compound; case; method; remark; result
bare (-111) surface of monoclinic HfO2; "Co atom (in C12H10Co2O6; bonded to 6 C and Co) of reacted dicobalt hexacarbonyl tert-butylacetylene (rearranged), surface coverage 0.76 nm⁻²"; r2SCAN+rVV10; other products may be lower; "shortest bond length Co-C 1.74 Å; longest bond length Co-C 2.19 Å; bond length Co-Co 2.44 Å; height above the adsorbate-free surface's top heavy atom 3.0 Å"
low quartz (silica); pair made of B on the Si site and interstitial Na (B_{Si}–Na_{i}), charge +1, spin 1/2, about C1 symmetry, nucleus: O with 2 Si at 1.60 to 1.62 Å, 2.5 Å from the atom with the most spin; r2SCAN on HSE06 geometries; not fully relaxed; "quadrupole coupling eQVzz/h of ¹⁷O -4.47 MHz; net spin on the atom (in its Voronoi cell) 0.081 electrons"